compound  space group  system  theory  remark  surface formation energy [J/m²]
Ta2Co5Rh  P4/mmm  (101) face  r2SCAN meta-GGA  -  2.7
Sc2P3N7  P-421m  (201) face  r2SCAN meta-GGA  -  1.8
RbMnZnAs2  Pnma  (101) face  r2SCAN meta-GGA  -  0.4
Al35P36H3  P3m1  (01-12) face  r2SCAN meta-GGA  may be polar  1.2
Cs3C14  P-3m1  (0001) face, another termination  r2SCAN+rVV10  -  0.4
CaCu2In  Fm-3m  (331) face  r2SCAN meta-GGA  -  0.8
Ac2Pd6Si  P-3m1  (0001) face  r2SCAN meta-GGA  -  0.9
Ba5Hf12N18  P-31m  (0001) surface  r2SCAN meta-GGA  -  0.4
Ta3MoNi2  Fmm2  (010) face, spin-unpolarized  r2SCAN meta-GGA  -  2.9
CuHgBeGaTe4  I-4  (102) face  r2SCAN+rVV10  -  0.5
SnGe3Te4  R3m  (11-20) surface  r2SCAN+rVV10  -  0.4
Zr2Pb2C  P-3m1  (0001) face  r2SCAN meta-GGA  -  0.1
Ti4TaW5N10  Cm  (001) surface  r2SCAN meta-GGA  -  2.7
Sr8InSn7O24  P-1  (101) face  r2SCAN meta-GGA  -  1.3
Y2SbO2  I4/mmm  (103) face  r2SCAN meta-GGA  -  0.9
HfSn3O8  P2/m  (20-1) face  r2SCAN meta-GGA  -  1.2